Al₅GaP₄As₂ in Cm by r2SCAN (remark: doubtful) -> electron effective mass 0.33 electron masses
CuAsO₄ in I-4, neutral H at an interstitial site (Hᵢ), 24-atom cell, from the pure elements by optB86b-vdW (remark: doubtful: it includes the strain energy of another functional's geometry) -> formation energy -1.42 eV
PbCd₃Se₂S₂ in Pmm2 by r2SCAN -> electron effective mass 0.25 electron masses
Ni₈PtSi₃ in P1, close pair by GAM (remark: doubtful: it includes the strain energy of another functional's geometry) -> interaction energy of the pair (negative for attraction) 0.212 eV